Simulation summary

LiV2O5 (Pnma) by TPSS → largest local magnetic moment (spin contribution) 0.863 Bohr magnetons